Simulation summary

rev-vdW-DF2 gives the reaction Rh(CH2CHCH2)(CO)2* → Rh(CO)2* + CH2CHCH2* on Rh(111) precovered with 9.9 H per nm² (1.01 nm² cell) (remark: this method missed its lab check on clean surfaces' barriers; the barrier may be too high, as the path starts above the reactants' lowest state) an ETS − EIS, with the adsorbed reactant as initial state of 1.61 eV, a transition-state level on the energy profile, with the gas-phase reactant as zero of -1.42 eV and a transition-state destabilization relative to the clean surface, both energies referenced to the gas (positive = less stable) of 1.31 eV. r2SCAN+rVV10//rev-vdW-DF2 predicts that the reaction Ru(Me-amd)2(CO)2* → Ru(CH3NC(CH3)NCH2)(Me-amd)(CO)2* + H* on Ru(10-15) precovered with 5.9 CO per nm² (1.69 nm² cell, Me-amd: N,N'-dimethylacetamidinate) (remark: the same calculation in rev-vdW-DF2 missed its lab check on clean surfaces' barriers) has an ETS − EIS, with the adsorbed reactant as initial state of 0.96 eV. optB88-vdW//rev-vdW-DF2 predicts that the CoCl2* → CoCl* + Cl* elementary reaction on Si-terminated CoSi2 ((111) facet) with an Cl precoverage of 9.0 per nm² (1.12 nm² cell) (remark: the same calculation in rev-vdW-DF2 missed its lab check on clean surfaces' barriers; the surface itself rearranges; the layer rearranges into a higher form than its reference, and a lower one may exist; an adsorbed state may be short-lived; the saddle has no imaginary mode on a rigid slab; may include a further rebuilding of the surface; the saddle is mainly another motion than the bond's breaking) has an ETS − EIS, with the adsorbed reactant as initial state of 0.82 eV. RPBE//rev-vdW-DF2 predicts that the transfer of one hydrogen atom from AlH(CH3)2* to the surface, leaving Al(CH3)2*, on NiAl(110) (Al/Ni-terminated, 3.2 preadsorbed CH2CHCH2/nm²) (0.94 nm² cell) has an ETS − EIS, with the adsorbed reactant as initial state of 0.26 eV, a transition-state level on the energy profile, with the gas-phase reactant as zero of -0.19 eV and a transition-state destabilization relative to the clean surface, both energies referenced to the gas (positive = less stable) of 0.82 eV. rev-vdW-DF2 gives the reaction Ni(CH2CHCH2)2* → Ni(CH2CHCH2)(CH2CHCH)* + H* on Ni-terminated δ-Ni2Si(100) (axes b < a < c) precovered with 7.6 H per nm² (1.05 nm² cell) (remark: this method missed its lab check on clean surfaces' barriers; the layer rearranges into a higher form than its reference, and a lower one may exist) an ETS − EIS, with the adsorbed reactant as initial state of 0.85 eV and a transition-state level on the energy profile, with the gas-phase reactant as zero of -1.52 eV. rev-vdW-DF2 predicts that the reaction Ru(PF3)4* → Ru(PF3)3* + PF3* on Al/Ru-terminated RuAl(110) (remark: this method missed its lab check) has an ETS − EIS, with the adsorbed reactant as initial state of 0.46 eV. RPBE//rev-vdW-DF2 predicts that the elementary step RuCl2(CO)3(ads) → RuCl(CO)3(ads) + Cl(ads) on CsCl-structured RuSi(110) terminated by both Ru and Si, at CH3 precoverage of 6.2 nm⁻² (0.97 nm² cell) (remark: the surface itself rearranges; the layer rearranges into a higher form than its reference, and a lower one may exist; an adsorbed state may be short-lived; the barrier may be too high, as the path starts above the reactants' lowest state; the saddle has no imaginary mode on a rigid slab; the reactant is unbound in this method, so this means little) has an ETS − EIS, with the adsorbed reactant as initial state of 0.73 eV. rev-vdW-DF2 predicts that the reaction IrF* → Ir* + F* on Ir(100) (remark: this method missed its lab check) has an ETS − EIS, with the adsorbed reactant as initial state of 1.42 eV. rev-vdW-DF2 predicts that the reaction SiH4* → SiH3* + H* on Si-terminated C54-TiSi2(111) precovered with 3.9 (Cp) per nm² (1.82 nm² cell) (remark: this method missed its lab check on clean surfaces' barriers; the layer has a lower arrangement that the search missed; the saddle has no imaginary mode on a rigid slab; the barrier may be too low, as DFT didn't follow the whole path) has an ETS − EIS, with the adsorbed reactant as initial state of 0.73 eV and a transition-state level on the energy profile, with the gas-phase reactant as zero of 0.46 eV. r2SCAN+rVV10//rev-vdW-DF2 gives the reaction SiH2I2* → SiH2I* + I* on Si-terminated MnP-type RhSi(011) (axes b < a < c) precovered with 4.4 PF3 per nm² (1.58 nm² cell) (remark: the same calculation in rev-vdW-DF2 missed its lab check on clean surfaces' barriers) an ETS − EIS, with the adsorbed reactant as initial state of 1.10 eV, a transition-state energy relative to the separately adsorbed products of 1.73 eV and a transition-state level on the energy profile, with the gas-phase reactant as zero of 0.68 eV. optB88-vdW//rev-vdW-DF2 gives the decomposition of surface-bound MoO2I2 to surface-bound MoOI2 and O on Mo(321) with 5.4 coadsorbed Si atoms per nm² (1.11 nm² cell) (remark: the same calculation in rev-vdW-DF2 missed its lab check on clean surfaces' barriers; it may split as it lands) an ETS − EIS, with the adsorbed reactant as initial state of 0.33 eV. optB88-vdW//rev-vdW-DF2 gives the elementary step Mo(C6H6)2* → Mo(C6H6)* + C6H6* on the Si-terminated tetragonal MoSi2(112) slab bearing 6.1 Cl per nm² (1.65 nm² cell) (remark: the same calculation in rev-vdW-DF2 missed its lab check on clean surfaces' barriers; the surface itself rearranges; includes a transfer of charge that depends on the cell, and is probably overstated; the barrier may be too high, as the path starts above the reactants' lowest state; the layer rearranges into a higher form than its reference, and a lower one may exist; the search may have missed a lower arrangement of the layer; may include a further rebuilding of the surface; only an estimate, as no saddle converged) an ETS − EIS, with the adsorbed reactant as initial state of 2.55 eV. RPBE//rev-vdW-DF2 gives the reaction Al(Me-amd)(CH3)* → Al(CH3)* + Me-amd* on Al/Cu-terminated θ-CuAl2(101) (Me-amd: N,N'-dimethylacetamidinate) an ETS − EIS, with the adsorbed reactant as initial state of 0.65 eV. rev-vdW-DF2 gives the reaction SiH2Cl2* → SiHCl2* + H* on Sc/Si-terminated ScSi(010) (axes c < a < b) (remark: this method missed its lab check; a much lower path may exist; it probably has a faster way to split; DFT didn't follow the whole path; a reactant or product has no intact minimum) an ETS − EIS, with the adsorbed reactant as initial state of 1.63 eV and a transition-state level on the energy profile, with the gas-phase reactant as zero of -0.70 eV. r2SCAN+rVV10//rev-vdW-DF2 gives the reaction SiHCl3* → SiHCl2* + Cl* on Si-terminated tetragonal WSi2(112) precovered with 9.6 CO per nm² (1.24 nm² cell) (remark: the same calculation in rev-vdW-DF2 missed its lab check on clean surfaces' barriers; the surface itself rearranges; the layer rearranges into a lower form than its reference; the layer has a lower arrangement that the search missed; counts from the reactant's rearranged layer; the top may be too high, as its layer is in a higher form than the reactant's; the search may have missed a lower arrangement of the layer; may include a further rebuilding of the surface; the layer is metastable) an ETS − EIS, with the adsorbed reactant as initial state of 1.29 eV. RPBE//rev-vdW-DF2 predicts that the reaction Ni(cyclo[CCHCHCHCH])(NO)* → Ni(NO)* + cyclo[CCHCHCHCH]* on Al-terminated Ni2Al3(10-11) (remark: the surface itself rearranges; a lower path, on which other bonds change too, may exist; DFT didn't follow the whole path) has an ETS − EIS, with the adsorbed reactant as initial state of 1.52 eV. r2SCAN+rVV10//rev-vdW-DF2 gives the reaction C2H4* → CH2CH* + H* on Hf/N-terminated HfN(100) (remark: the same calculation in rev-vdW-DF2 missed its lab check) an ETS − EIS, with the adsorbed reactant as initial state of 1.06 eV and a transition-state level on the energy profile, with the gas-phase reactant as zero of -0.40 eV. optB88-vdW//rev-vdW-DF2 predicts that the elementary step CHNH* → HCN* + H* on the Al/Cu-terminated η2-CuAl(001) surface, with cell axes ordered b < c < a (remark: the same calculation in rev-vdW-DF2 missed its lab check) has an ETS − EIS, with the adsorbed reactant as initial state of 1.70 eV. optB88-vdW//rev-vdW-DF2 predicts that the AlBr–Br bond-breaking step AlBr2* → AlBr* + Br* on Al-terminated D023-ZrAl3(110) (remark: the same calculation in rev-vdW-DF2 missed its lab check) has an ETS − EIS, with the adsorbed reactant as initial state of 0.23 eV. optB88-vdW//rev-vdW-DF2 gives the reaction SiH3I* → SiH3* + I* on Ni/Si-terminated NiSi(010) (axes b < a < c) (remark: the same calculation in rev-vdW-DF2 missed its lab check; it probably has a faster way to split) an ETS − EIS, with the adsorbed reactant as initial state of 0.04 eV and a transition-state level on the energy profile, with the gas-phase reactant as zero of -1.00 eV. optB88-vdW//rev-vdW-DF2 gives the formation of CCCHCC* and H* from CHCCHCC* on the Al/Co-terminated CoAl(110) slab with I preadsorbed at an areal density of 3.3 nm⁻² (0.91 nm² cell) (remark: the same calculation in rev-vdW-DF2 missed its lab check on clean surfaces' barriers; the barrier may be too high, as the path starts above the reactants' lowest state) an ETS − EIS, with the adsorbed reactant as initial state of 1.23 eV, a transition-state energy relative to the separately adsorbed products of 1.05 eV and a transition-state destabilization relative to the clean surface, both energies referenced to the gas (positive = less stable) of 0.96 eV. optB88-vdW//rev-vdW-DF2 gives the reaction CH3CC* → CH2CC* + H* on Si/Ti-terminated Ti5Si3(0001) (remark: the same calculation in rev-vdW-DF2 missed its lab check; the program warned about an electronic state) an ETS − EIS, with the adsorbed reactant as initial state of 1.48 eV.